DFT results

amorphous SiO₂ film surface with an areal OH density of 4.1/nm², tetrakis(dimethylamido)hafnium adsorbed on a full inhibitor layer of trimethoxy(phenyl)silane (bound by SiPh(OMe)3 + H* → SiC8H11O2* + CH4O; 2.1 per nm²), less one molecule per cell,, at a gas pressure of 10 Pa, in a 1.45 nm² simulation cell by transition-state theory on r²SCAN+rVV10 (remark: not checked against measurements; one patch of a glass that a learned potential made; the reference layer relaxed to a lower form; the slab has a lower form; with estimated vibrations) → log10 θeq of the intact molecule at 250 °C, neglecting reactions -6.4
amorphous Si3N4 with 4.3 NH2 and 4.3 NH per nm², dimethylbis(methylcyclopentadienyl)hafnium adsorbed, 2.33 nm² cell, gas at 10 Pa by transition-state theory on HSE06-D3(BJ)//r²SCAN+rVV10 (remark: not checked against measurements; one patch of a glass that a learned potential made; the slab has a lower form) → log10 θeq of the intact molecule at 250 °C, neglecting reactions -5.2
clean (110) facet of W, (cyclopentadienyl)tris(dimethylamido)hafnium adsorbed on a full inhibitor layer of C6H6 (bound by C6H6 → C6H5* + ½ H2; 2.7 per nm²), less one molecule per cell,, at a gas pressure of 10 Pa, in a 1.48 nm² simulation cell by transition-state theory on rev-vdW-DF2//r²SCAN+rVV10 (remark: not checked against measurements; with estimated vibrations) → log10 θeq of the intact molecule at 250 °C, neglecting reactions -2.1
clean (0001) facet of Ru, (1,3-cyclohexadiene)(p-cymene)ruthenium adsorbed on a full inhibitor layer of acetylacetone (enol) (bound by Hacac → C5H7O2* + ½ H2; 2.5 per nm²), at a gas pressure of 10 Pa, in a 1.57 nm² simulation cell by transition-state theory on rev-vdW-DF2//r²SCAN+rVV10 (remark: not checked against measurements; with estimated vibrations) → log10 θeq of the intact molecule at 250 °C, neglecting reactions -7.3
amorphous Al₂O₃ film surface with an areal OH density of 7.2/nm², iodoethane adsorbed, at a gas pressure of 10 Pa, in a 1.11 nm² simulation cell by transition-state theory on HSE06-D3(BJ)//r²SCAN+rVV10 (remark: not checked against measurements; one patch of a glass that a learned potential made; the slab has a lower form) → log10 θeq of the intact molecule at 250 °C, neglecting reactions -5.8
clean TiN (100) facet, (1-ethyl-1,4-cyclohexadiene)(ethylbenzene)ruthenium adsorbed on a full inhibitor layer of acetic acid (bound by AcOH → C2H3O2* + ½ H2; 5.6 per nm²), less one molecule per cell,, at a gas pressure of 10 Pa, in a 1.78 nm² simulation cell by transition-state theory on optB88-vdW//r²SCAN+rVV10 (remark: not checked against measurements; with estimated vibrations) → log10 θeq of the intact molecule at 250 °C, neglecting reactions -3.2
amorphous HfO₂ film surface with an areal OH density of 6.7/nm², HfCl4 adsorbed on a full inhibitor layer of HCOOH (bound by HCOOH + OH* → CHO2* + H2O; 6.7 per nm²), less one molecule per cell,, at a gas pressure of 10 Pa, in a 1.19 nm² simulation cell by transition-state theory on optB88-vdW//r²SCAN+rVV10 (remark: not checked against measurements; one patch of a glass that a learned potential made; with estimated vibrations) → log10 θeq of the intact molecule at 250 °C, neglecting reactions -2.0
bare Cu(111), bis(ethylcyclopentadienyl)ruthenium adsorbed on a full inhibitor layer of butylamine (bound by BuNH2 → C4H10N* + ½ H2; 6.1 per nm²), less one molecule per cell,, 1.48 nm² cell, gas at 10 Pa by transition-state theory on optB88-vdW//r²SCAN+rVV10 (remark: not checked against measurements; with estimated vibrations) → log10 θeq of the intact molecule at 250 °C, neglecting reactions -5.4